[r2SCAN+SOC] Y2PdAg (P4/mmm), (110) biaxial strain, ε = +1%: mean density of states in a window of roughly ±0.2 eV centred on EF = 0.723 states/eV per atom, strain energy per atom = 1.511 meV per atom, ⟨σ∥⟩ (tension positive) = 1.114 GPa
[r2SCAN+SOC] HfV3CN3 (Amm2), fixed HfNb3CN3 cell: mean density of states in a window of roughly ±0.2 eV centred on EF = 0.382 states/eV per atom